Computed values

Crystal & System & Theory & Remark & Result \\
\hline
amorphous InGaO_x (In/Ga = 1/1) & Ga atom (bonded to 5 O at 1.84 to 2.06 Å), quenched structure 2, no defects & LAK on r2SCAN geometries & such values missed their lab check; a learned potential made the glass & ⁷¹Ga NMR quadrupolar coupling parameter C_Q 24.5 MHz \\
amorphous InGaZnO4 of low density (5.53 g/cm³) & O atom (bonded to 2 In and 1 Zn; 3.30 Å from the defect) at an O vacancy holding one H (charge -1; as H on metal; the missing O was bonded to 3 In and 1 Ga; nearest metals Ga at 2.0 Å, In at 2.2 Å, In at 2.3 Å, In at 2.7 Å and In at 3.0 Å) & LAK on r2SCAN geometries & such values missed their lab check; a learned potential made the glass; metals trap two of the electrons, and in HSE06 such forms are almost never as stable as charge +1 & C_Q (e²qQ/h) of ¹⁷O 4.10 MHz \\
SiH4 adsorbed on monolayer MoS2 (freestanding) & associative (non-dissociative) adsorption at 0.72 nm⁻² & ωB97M-V//r2SCAN+rVV10 & not checked against measurements & adsorption energy (negative if bound) -0.23 eV \\
bare (0001) face of ruthenium & (cyclopentadienyl)tris(dimethylamido)hafnium adsorbed on a full inhibitor layer of 1,2,4-triazole (bound by triazole → C2H3N3*; 3.8 per nm²), less one molecule per cell,, 1.57 nm² surface unit cell, gas-phase pressure of 10 Pa & transition-state theory on r2SCAN+rVV10 & not checked against measurements; with estimated vibrations & log10 of the fractional coverage of physisorbed or chemisorbed intact molecules in equilibrium with the gas at 250 °C, not counting reactions -3.2 \\
Si(OSiH3)2(OH)–CH3 + OH⁻(aq) (Si–C cleavage, low-k SiCOH cluster model) & 3 additional explicit H₂O, etchant at 1 mol L⁻¹, associative reaction path & PBE0-D3(BJ)/SMD//B3LYP-D4 & this method missed its lab check & largest free energy barrier at 25 °C measured from the reactants or any preceding minimum 145.4 kJ/mol; log10 of the Eyring rate constant per bond (s⁻¹) at 25 °C and 1 M etchant -12.7 \\
AlCl3···H pre-reaction complex for gas-phase abstraction leading to AlCl2 + HCl & in the doublet electronic state & PW6B95-D3(BJ)//ωB97X-D3(BJ) & not checked against measurements & 298 K enthalpy referenced to the isolated reactants -15.0 kJ/mol \\
reaction Ni(CH2CHCH2)(Cp)* → Ni(Cp)* + CH2CHCH2* on Ni-terminated δ-Ni2Si(100) (axes b < a < c) & - & RPBE//rev-vdW-DF2 & the saddle is mainly another motion than the bond's breaking & E_TS − E_IS, with the adsorbed reactant as initial state 0.14 eV; E_a,app (from the gas-phase reactant) -1.15 eV \\
amorphous indium gallium zinc oxide with an atomic ratio of In:Ga:Zn = 1:1:4 & Zn atom (bonded to 4 O; to 5 O without the defect; 3.80 Å from the defect) at an O vacancy (charge 0; the missing O was bonded to 2 Ga and 1 Zn; nearest metals Ga at 1.4 Å, Ga at 1.6 Å, Zn at 1.7 Å, Ga at 3.1 Å and Ga at 3.5 Å) & HSE06 on r2SCAN geometries & such values missed their lab check; a learned potential made the glass & C_Q (e²qQ/h) of ⁶⁷Zn -8.6 MHz \\